First-principles data

- orthorhombic Rh5Cr [Amm2]: GAM density of states within about 0.4 eV of the Fermi level 1.294 states/eV per atom
- tetragonal Zn2AgY3 [P4/mmm]: r2SCAN+rVV10 calculated band gap 0.0 eV
- triclinic Zn10Cu2Zr [P-1]: DFT-r2SCAN lattice constant a 4.970 Å, lattice constant b 6.557 Å, lattice constant c 6.570 Å
- orthorhombic AlNaP2S6 [Fdd2], neutral S vacancy (site 1 of 3), supercell size: 40 atoms, reference: pure elements: r2SCAN+D3(BJ)-ATM formation energy 1.3 eV
- rhombohedral InSb2Se [R3m]: DFT-r2SCAN (remark: doubtful: it includes the strain energy of another functional's geometry) formation energy -0.2 eV per atom
- tetragonal ZnPd3La2Ge4 [P-4m2]: DFT-PBEsol density of states within about 0.4 eV of the Fermi level 0.418 states/eV per atom
- LaRhGa [P4/nmm], neutral La vacancy, 24-atom cell: DFT-PBEsol density of states within about 0.4 eV of the Fermi level 0.672 states/eV per atom
- rhombohedral Ni3Pt3Co [R3m]: DFT-r2SCAN magnetic moment 0.7 μB per atom